AlSb, gap: HSE06, wavelength: 589, thickness: 500; r²SCAN+rVV10 with independent particles and HSE06's gap, at long wavelengths; index of refraction n(λ → ∞) at the independent-particle level 3.16; independent-particle birefringence Δn in the long-wavelength limit 0.000; vs measured: refractive index = 3.4 (zincblende, 300 K)
Sn₅Sb₂Te₆Se₂ in No. 164, gap: HSE06, wavelength: 589, thickness: 500; r²SCAN+rVV10 with independent particles and HSE06's gap, at long wavelengths; index of refraction n(λ → ∞) at the independent-particle level 6.63; independent-particle birefringence Δn in the long-wavelength limit 0.309
BaLuCuSe₃ in No. 63, gap: HSE06, wavelength: 589, thickness: 500; r²SCAN with independent particles and HSE06's gap, at long wavelengths; index of refraction n(λ → ∞) at the independent-particle level 2.55; independent-particle birefringence Δn in the long-wavelength limit 0.071
CsNaSnSe₃ in No. 63, gap: HSE06, wavelength: 589, thickness: 500; r²SCAN+rVV10 with independent particles and HSE06's gap, at long wavelengths; index of refraction n(λ → ∞) at the independent-particle level 2.23; independent-particle birefringence Δn in the long-wavelength limit 0.043
BaYCuS₃ in No. 63, gap: HSE06, wavelength: 589, thickness: 500; r²SCAN with independent particles and HSE06's gap, at long wavelengths; index of refraction n(λ → ∞) at the independent-particle level 2.40; independent-particle birefringence Δn in the long-wavelength limit 0.074
HeAlF3 in Pm-3m, gap: HSE06, wavelength: 157, thickness: 500; r²SCAN+rVV10 with independent particles and HSE06's gap, at long wavelengths; index of refraction n(λ → ∞) at the independent-particle level 1.36; independent-particle birefringence Δn in the long-wavelength limit 0.000
infinite-layer SrFeO₂, gap: own, wavelength: 589, thickness: 500; r²SCAN+U with independent particles and r²SCAN+U's gap, at long wavelengths; index of refraction n(λ → ∞) at the independent-particle level 2.22; independent-particle birefringence Δn in the long-wavelength limit 0.225
goethite (FeO(OH)), gap: HSE06, wavelength: 589, thickness: 500; r²SCAN with independent particles and HSE06's gap, at long wavelengths; index of refraction n(λ → ∞) at the independent-particle level 2.16; independent-particle birefringence Δn in the long-wavelength limit 0.026; vs measured: refractive index = 2.4 (goethite, at 589 nm), size of the birefringence = 0.15 (goethite, at 589 nm)
K2SnGe2O7 in C2/c, gap: HSE06, wavelength: 589, thickness: 500; r²SCAN with independent particles and HSE06's gap, at long wavelengths; index of refraction n(λ → ∞) at the independent-particle level 1.74; independent-particle birefringence Δn in the long-wavelength limit 0.029
MoSi₂P₄ in No. 194, gap: G0W0, wavelength: 808, thickness: 500; r²SCAN with independent particles and G0W0's gap, at long wavelengths; index of refraction n(λ → ∞) at the independent-particle level 3.50; independent-particle birefringence Δn in the long-wavelength limit 0.468
Ca₂HfO₄ in No. 14, gap: HSE06, wavelength: 589, thickness: 500; r²SCAN+rVV10 with independent particles and HSE06's gap, at long wavelengths; index of refraction n(λ → ∞) at the independent-particle level 1.88; independent-particle birefringence Δn in the long-wavelength limit 0.034
CaH₂ in No. 225, gap: HSE06, wavelength: 589, thickness: 500; r²SCAN+rVV10 with independent particles and HSE06's gap, at long wavelengths; index of refraction n(λ → ∞) at the independent-particle level 1.86; independent-particle birefringence Δn in the long-wavelength limit 0.000